First-principles data

Formula, Symmetry, System, Method, Calculated Eg [eV]
BaSnO2S, P4/mmm, at 10 GPa, PBE, 0.00
SnZn2S3, P3m1, -, PBEsol, 0.38